First-principles data

We ran GFN1-xTB (tight binding) on InGa3Al3As7 (R3m) (-2.25% biaxial strain in the (0001) plane) and found that its energy difference ΔE with respect to the unstrained lattice is 8.911 meV atom⁻¹ and its mean in-plane normal stress in the tension-positive convention is -2.859 GPa. We ran DFT-PBEsol on NbAs (I41md) (+1.12% shear strain between [001] and [110]) and found that its energy difference ΔE with respect to the unstrained lattice is 0.358 meV atom⁻¹ and its shear stress σ_s is 0.775 GPa. We ran r2SCAN+D3(BJ) on C6H8N10O10 (P-1) (+1.6% biaxial strain in the (010) plane, other dimensions held) and found that its energy difference ΔE with respect to the unstrained lattice is 1.005 meV atom⁻¹ and its mean in-plane normal stress in the tension-positive convention is 0.967 GPa. When tetragonal GaAuCu₂Se₄ (I-42m) ((100)-plane biaxial strain: +1%) is calculated with DFT-PBEsol, the energy difference ΔE with respect to the unstrained lattice is 0.275 meV atom⁻¹ and the mean in-plane normal stress in the tension-positive convention is 0.258 GPa. We ran CHGNet 0.3.0 (machine-learned potential) on orthorhombic AuZnRbTe₂ (Cmme) ((010)-plane biaxial strain: -2.4%) and found that its energy difference ΔE with respect to the unstrained lattice is 1.665 meV atom⁻¹ and its mean in-plane normal stress in the tension-positive convention is -0.310 GPa. We ran PET-OMAD-S (machine-learned potential) on cubic IrNb₃ (Pm-3n) (+1% uniaxial strain parallel to [111]) and found that its energy difference ΔE with respect to the unstrained lattice is 1.049 meV atom⁻¹ and its axial stress under uniaxial loading (tensile positive) is 1.945 GPa. We ran PET-OMAD-S (machine-learned potential) on triclinic Mo₂MgCaN₆ (P1) ((010)-plane biaxial strain: +1%) and found that its energy difference ΔE with respect to the unstrained lattice is 1.259 meV atom⁻¹ and its mean in-plane normal stress in the tension-positive convention is 1.296 GPa. When open-framework Si (Si24) (Cmcm) (+1.6% uniaxial strain along [001]) is calculated with modified Tersoff (force field) (remark: doubtful: it relaxed to a cell whose proportions differ from the given one's by over 8%), the energy difference ΔE with respect to the unstrained lattice is 2.091 meV atom⁻¹ and the axial stress under uniaxial loading (tensile positive) is 1.952 GPa. When monoclinic Ag₃Au₈ (C2/m) ((001)-plane biaxial strain: +3%) is calculated with vdW-DF-cx, the energy difference ΔE with respect to the unstrained lattice is 9.318 meV atom⁻¹ and the mean in-plane normal stress in the tension-positive convention is 2.670 GPa. We ran r2SCAN+D3(BJ) on Ga4Al4Se7S (P3m1) (+1.5% biaxial strain in the (0001) plane) and found that its energy difference ΔE with respect to the unstrained lattice is 4.175 meV atom⁻¹ and its mean in-plane normal stress in the tension-positive convention is 1.789 GPa. When Mn3Sn2 (Pnma) (-2.25% biaxial strain in the (001) plane, other dimensions held) is calculated with HSE12 (remark: doubtful), the energy difference ΔE with respect to the unstrained lattice is 10.24 meV atom⁻¹ and the mean in-plane normal stress in the tension-positive convention is -3.533 GPa. When Mg3BN3 (P4/mmm) (+1.5% biaxial strain in the (100) plane, other dimensions held) is calculated with PET-MAD-S 1.6 (machine-learned potential), the energy difference ΔE with respect to the unstrained lattice is 4.830 meV atom⁻¹ and the mean in-plane normal stress in the tension-positive convention is 4.687 GPa. When Mg4CeNdSi4 (I4/mmm) (+2.25% shear strain between [110] and [001]) is calculated with PET-OMat-S (machine-learned potential), the energy difference ΔE with respect to the unstrained lattice is 1.352 meV atom⁻¹ and the shear stress σ_s is 0.930 GPa. When monoclinic Cd₂SrK₂Te₄ (C2/m) ((010)-plane biaxial strain: -1.6%) is calculated with DFT-r2SCAN, the energy difference ΔE with respect to the unstrained lattice is 2.645 meV atom⁻¹ and the mean in-plane normal stress in the tension-positive convention is -0.646 GPa. When rhombohedral Ga₇As₆Sb (R3m) ((0001)-plane biaxial strain: +3%) is calculated with BEEF-vdW, the energy difference ΔE with respect to the unstrained lattice is 15.98 meV atom⁻¹ and the mean in-plane normal stress in the tension-positive convention is 3.307 GPa. When tetragonal Sr₂Pd₄As₃Pb (P-4m2) (-2.25% biaxial strain in (110), no Poisson relaxation) is calculated with DFT-PBEsol (remark: doubtful), the energy difference ΔE with respect to the unstrained lattice is 15.01 meV atom⁻¹. When rhombohedral ZnBa₃Se₄ (R-3c) (+1.6% [0001] uniaxial strain, lateral dimensions fixed) is calculated with SevenNet-0+D3(BJ) (machine-learned potential), the energy difference ΔE with respect to the unstrained lattice is 1.405 meV atom⁻¹ and the axial stress under uniaxial loading (tensile positive) is 0.829 GPa. When hexagonal Hg₃S₂Se (P6₃mc) ((0001)-plane biaxial strain: +1%) is calculated with DFT-r2SCAN, the energy difference ΔE with respect to the unstrained lattice is 1.424 meV atom⁻¹ and the mean in-plane normal stress in the tension-positive convention is 0.862 GPa. When trigonal PdCo₉Fe₂ (P3m1) (+2% [0001] uniaxial strain, lateral dimensions fixed) is calculated with EAM (force field), the energy difference ΔE with respect to the unstrained lattice is 4.197 meV atom⁻¹ and the axial stress under uniaxial loading (tensile positive) is 5.657 GPa. When PdPtCu2O4 (P2/m) (-2% uniaxial strain along [001]) is calculated with MACE-MPA-0 (machine-learned potential), the energy difference ΔE with respect to the unstrained lattice is 2.112 meV atom⁻¹ and the axial stress under uniaxial loading (tensile positive) is -2.922 GPa. We ran PET-MAD-S 1.6 (machine-learned potential) on YNiSb (F-43m) (+1.6% biaxial strain in the (001) plane) and found that its energy difference ΔE with respect to the unstrained lattice is 6.901 meV atom⁻¹ and its mean in-plane normal stress in the tension-positive convention is 3.134 GPa. We ran PET-OMat-S (machine-learned potential) on tetragonal Al₂NiRu (P4/mmm) ((100)-plane biaxial strain: +1%) and found that its energy difference ΔE with respect to the unstrained lattice is 2.763 meV atom⁻¹ and its mean in-plane normal stress in the tension-positive convention is 3.406 GPa. When rhombohedral Fe₃Cr₅Mn₃Si₅ (R3m) (+3% biaxial strain in (0001), no Poisson relaxation) is calculated with PET-OMat-S (machine-learned potential), the energy difference ΔE with respect to the unstrained lattice is 24.53 meV atom⁻¹ and the mean in-plane normal stress in the tension-positive convention is 10.90 GPa. When Zr2NiGeSi (C2/m) (-1.2% biaxial strain in the (001) plane) is calculated with SevenNet-l3i5 (machine-learned potential), the energy difference ΔE with respect to the unstrained lattice is 3.731 meV atom⁻¹ and the mean in-plane normal stress in the tension-positive convention is -3.050 GPa. We ran CHGNet 0.3.0 (machine-learned potential) on tetragonal CoFeRu₄Sc₆ (P4/mmm) (+2% uniaxial strain parallel to [100]) and found that its energy difference ΔE with respect to the unstrained lattice is 1.055 meV atom⁻¹ and its axial stress under uniaxial loading (tensile positive) is 1.067 GPa. We ran DFT-PBEsol on monoclinic ZnCd₂PbSe₄ (Cm) ((010)-plane biaxial strain: +1.6%) and found that its energy difference ΔE with respect to the unstrained lattice is 2.768 meV atom⁻¹ and its mean in-plane normal stress in the tension-positive convention is 1.063 GPa. When Pb7SnS6Se2 (P2/m) (+3% biaxial strain in the (100) plane, other dimensions held) is calculated with DFT-r2SCAN, the energy difference ΔE with respect to the unstrained lattice is 18.99 meV atom⁻¹ and the mean in-plane normal stress in the tension-positive convention is 3.536 GPa. When Rb2K2AuBr2Cl (P2/m) (+1.2% biaxial strain in the (001) plane) is calculated with DFT-r2SCAN, the energy difference ΔE with respect to the unstrained lattice is 0.544 meV atom⁻¹ and the mean in-plane normal stress in the tension-positive convention is 0.215 GPa. We ran DFT (LDA) on NiAs-type barium oxide ((10-10)-plane biaxial strain: -2%) and found that its energy difference ΔE with respect to the unstrained lattice is 7.271 meV atom⁻¹ and its mean in-plane normal stress in the tension-positive convention is -3.031 GPa. When Mg4Zn3O7 (R3m) (-3% biaxial strain in the (11-20) plane) is calculated with rigid-ion Morse (force field), the energy difference ΔE with respect to the unstrained lattice is 20.00 meV atom⁻¹ and the mean in-plane normal stress in the tension-positive convention is -11.94 GPa. We ran PET-OMat-S (machine-learned potential) on rhombohedral NbTi₃C₂N₂ (R3m) (-3% uniaxial strain parallel to [11-20]) and found that its energy difference ΔE with respect to the unstrained lattice is 11.23 meV atom⁻¹ and its axial stress under uniaxial loading (tensile positive) is -11.94 GPa. When monoclinic AgLa₄S₇ (C2/m) ((010)-plane biaxial strain: -1.2%) is calculated with PET-OMat-S (machine-learned potential), the energy difference ΔE with respect to the unstrained lattice is 2.219 meV atom⁻¹ and the mean in-plane normal stress in the tension-positive convention is -1.179 GPa.